First-principles data

crystal; system; theory; magnetic moment summed over the atomic spheres of the SiH at 76.25 fs [μB]; magnetic moment summed over the atomic spheres of the SiH at 94.46 fs [μB]; magnetic moment summed over the atomic spheres of the SiH at 115.8 fs [μB]
pristine Si(100) in the p(2×2) buckled-dimer reconstruction after an uptake of 3.4 H atoms nm⁻²; recoil ejection of SiH from the surface, SiH with 3 Si-Si bonds to the surface given 9.649 eV of translational energy straight out along the normal, its Si starting 1.39 Å under the highest atom, single run in a 1.18 nm² cell at 0 K; r²SCAN molecular dynamics; 0.20; 0.22; 0.24